{"compound": "Si5C3", "space_group": "R3m", "system": "-1% strain applied along the [0001] axis", "method": "HSE06", "computed VBM–CBM gap [eV]": 0.00}
{"compound": "Li3CuAg2At6", "space_group": "P31m", "method": "HSE06", "computed VBM–CBM gap [eV]": 2.16}
{"compound": "WRuCu2", "space_group": "Ama2", "method": "HSE06", "computed VBM–CBM gap [eV]": 0.00}
{"compound": "MgPb2I6", "space_group": "C2/m", "system": "+3% uniaxial strain along [010], other dimensions held", "method": "HSE12s", "computed VBM–CBM gap [eV]": 3.15}